| Compound | Space group | Case | Theory | Remark | Result |
|---|---|---|---|---|---|
| zinc-blende CdTe | - | Te-vacancy-assisted migration of Te-site P, singly positive | HSE06 | - | 3D migration barrier 1.92 eV; highest TS energy among impurity hops 1.92 eV |
| MgCdSe2 | R3m | (11-20) surface, ending in MgCdSe2 over MgCdSe2, from the bulk band edges | r2SCAN+rVV10 | - | electron affinity 4.3 eV |
| AlTi3N4 | Pm-3m | dilute Zr solute | r2SCAN | it replaces Al | solution energy at the solubility limit -2.01 eV; change in volume on solute incorporation 5.8 Å³ per solute atom |
| NdZn11 | I41/amd | neutral Nd vacancy, Nd-rich | r2SCAN | - | defect formation energy (no ionic relaxation) 3.50 eV |
| Y₂S₃ | Pnma | substitutional Fe impurity at the Y site, site 4c at 0.01 0.25 0.19, in the growth that favours it most | r2SCAN with HSE06 band edges | - | ΔEf(q = +3) with the Fermi energy at the VBM 1.11 eV; ΔEf(q = +2) with the Fermi energy at the VBM 1.10 eV; ΔEf(q = +1) with the Fermi energy at the VBM 1.71 eV; ΔEf(q = 0) with the Fermi energy at the VBM 1.58 eV; ΔEf(q = -1) with the Fermi energy at the VBM 2.53 eV; ΔEf(q = -2) with the Fermi energy at the VBM 4.64 eV |
| HfZr₃N(100) surface | Pmn2₁ | outermost layer 2 Zr, subsurface HfZrN | r2SCAN | - | E_vac − EF 3.1 eV |
| CuIn₂PS₂(116) surface | I4̄m2 | outermost layer InS, subsurface CuP, from the bulk band edges | r2SCAN | - | IP 4.9 eV |
| ZnPt(CN)₄(100) surface | P4₂/mcm | outermost layer a half layer of Zn, subsurface 2 N | r2SCAN | - | scalar surface stress ½ Tr f (positive if tensile) -0.7 N/m |
| Zn₂WO₄ | C2/c | vacancy on the O sublattice, site 8f at 0.15 0.29 0.68 | r2SCAN with HSE06 band edges | - | number of singly occupied orbitals in the +2 charge state 0.00; number of singly occupied orbitals in the +1 charge state 1; number of singly occupied orbitals in the 0 charge state 0.00; number of singly occupied orbitals in the -1 charge state 1 |
| KCuZrS3 | Cmcm | Al on Zr's site, in the growth that favours it most | r2SCAN with HSE06 band edges | - | defect formation energy at mid-gap 0.85 eV |
| O3-KCrO₂(101̄1) surface | - | outermost layer a half layer of K, subsurface O | r2SCAN+U | The ionisation energy lies outside the usual range, so it may be wrong | specific surface energy 0.9 J/m2 |
| Sc₂ZrN₂ | Immm | - | r2SCAN | - | Sc–N nearest-neighbor distance 2.20 Å; Zr–N nearest-neighbor distance 2.29 Å |
| Ba₂Zr₇O₁₆ | R3̄ | native Zr interstitial | DD-RSH-CAM | further charges may be stable | (3+/4+) defect level above the top of the valence band 4.50 eV; (3+/4+) defect level below the bottom of the conduction band 2.00 eV; (2+/3+) defect level above the top of the valence band 5.17 eV; (2+/3+) defect level below the bottom of the conduction band 1.32 eV; (+/2+) defect level above the top of the valence band 5.20 eV; (+/2+) defect level below the bottom of the conduction band 1.29 eV |
| ordered Mg₀.₅Zn₀.₅O | Pmc2₁ | substitutional Cl impurity at the O site, site 2a at 0 0.16 0.62, in the growth that favours it most | r2SCAN with HSE06 band edges | - | defect formation energy at mid-gap -0.01 eV |
| Li₂Mg₂(SO₄)₃ | Pbcn | substitutional F impurity at the O site, site 8d at 0.06 0.45 0.64 | r2SCAN with HSE06 band edges | - | free-to-bound emission linewidth at 300 K (electron capture in charge state 0) 1.04 eV |
| CuPt-ordered Ga2AsP | R3m | Ga vacancy, site 3a at 0 0 0, in the growth that favours it most | r2SCAN with HSE06 band edges | further charges may be stable | ΔEf(q = +3) with the Fermi energy at the VBM 2.30 eV; ΔEf(q = +2) with the Fermi energy at the VBM 2.74 eV; ΔEf(q = +1) with the Fermi energy at the VBM 3.02 eV; ΔEf(q = 0) with the Fermi energy at the VBM 3.40 eV; ΔEf(q = -1) with the Fermi energy at the VBM 3.65 eV; ΔEf(q = -2) with the Fermi energy at the VBM 4.16 eV |